First-principles data

NiAl(110) on BaO-terminated BaSnO3(001) / r2SCAN+rVV10 / film–substrate separation: 2.73 angstrom
RuAl(110) on AlN(10−10) / r2SCAN+rVV10 / film–substrate separation: 2.02 angstrom
Pd(111) on NaTaO3(010) / r2SCAN+rVV10 / film–substrate separation: 2.22 angstrom
Pd(111) on LiYF4(112) / r2SCAN+rVV10 / film–substrate separation: 2.17 angstrom
La(111) on CaF2(111) (fluorite structure) / r2SCAN+rVV10 / film–substrate separation: 2.53 angstrom
Ag(111) on Si3N4(10−10) (α-silicon nitride structure) / r2SCAN+rVV10 / film–substrate separation: 1.98 angstrom
Pt3Sn(111) on diamond-type C(110) / r2SCAN+rVV10 / film–substrate separation: 1.89 angstrom
Zn(0001) on Pd2Si(0001) / r2SCAN+rVV10 / film–substrate separation: 1.86 angstrom
Sn(100) on CaO(001) (rock salt structure) / r2SCAN+rVV10 / film–substrate separation: 2.95 angstrom
Cu(111) on PbF2(111) / r2SCAN+rVV10 / film–substrate separation: 2.15 angstrom
Ag(001) on AlF3(01−12) / r2SCAN+rVV10 / film–substrate separation: 2.12 angstrom
Pd(001) on Li2SiO3(100) / r2SCAN+rVV10 / film–substrate separation: 2.21 angstrom
Cu3Au(111) on anatase-type TiO2(101) / r2SCAN+rVV10 / film–substrate separation: 2.07 angstrom
TiAl(101) on Zr-terminated Zr2SnC(0001) / r2SCAN+rVV10 / film–substrate separation: 2.58 angstrom
CuPd(110) on SnO2(100) / r2SCAN+rVV10 / film–substrate separation: 1.56 angstrom
Sn(100) on BaF2(110) / r2SCAN+rVV10 / film–substrate separation: 2.84 angstrom
Co(0001) on NaCl(110) (rock salt structure) / r2SCAN+rVV10 / film–substrate separation: 2.43 angstrom
W(110) on BaWO4(101) / r2SCAN+rVV10 / film–substrate separation: 2.22 angstrom
CuZn(110) on BaO-ended BaSnO3(001) (cubic perovskite structure) / r2SCAN+rVV10 / film–substrate separation: 2.81 angstrom
Cu(001) on polar orthorhombic hafnia-type HfO2(110) / r2SCAN+rVV10 / film–substrate separation: 2.07 angstrom
Ni(111) on WC-terminated W2C(110) / r2SCAN+rVV10 / film–substrate separation: 1.40 angstrom
Au(001) on Bi2O3(010) / r2SCAN+rVV10 / film–substrate separation: 2.34 angstrom
Pd(111) on Ta2C(0001) / r2SCAN+rVV10 / film–substrate separation: 2.23 angstrom
Ir(111) on corundum-type Al2O3(0001) / r2SCAN+rVV10 / film–substrate separation: 2.35 angstrom
K(110) on NaTaO3(010) / r2SCAN+rVV10 / film–substrate separation: 1.82 angstrom
Sc(0001) on WSi2(001) / r2SCAN+rVV10 / film–substrate separation: 1.90 angstrom
Ir(111) on Li3PO4(110) / r2SCAN+rVV10 / film–substrate separation: 2.31 angstrom
Sn(100) on Si2N2O(110) (sinoite structure) / r2SCAN+rVV10 / film–substrate separation: 2.30 angstrom
Sn(100) on graphite-type C(0001) / r2SCAN+rVV10 / film–substrate separation: 3.53 angstrom
Rh(111) on NiSi(111) (MnP structure) / r2SCAN+rVV10 / film–substrate separation: 1.58 angstrom
Ir(111) on CaWO4(112) (scheelite structure) / r2SCAN+rVV10 / film–substrate separation: 1.93 angstrom
Ir(111) on Sr-ended SrZrO3(010) (orthorhombic perovskite structure) / r2SCAN+rVV10 / film–substrate separation: 2.32 angstrom